Calculated properties

Task: estimate the r²SCAN result for Ba24RhMo7O48 (P-1, no. 2).
Answer: mean atomic volume 16.1 Å3/atom

Q: What does a search for surface states (r2SCAN) give for Ac3UO7 (Cmcm, no. 63)?
A: The calculated extent of unoccupied surface states into the band gap is 0.54 eV, the calculated intrusion of filled surface bands into the bulk gap is 0.34 eV and the calculated combined extension of occupied and unoccupied surface states into the gap is 0.88 eV.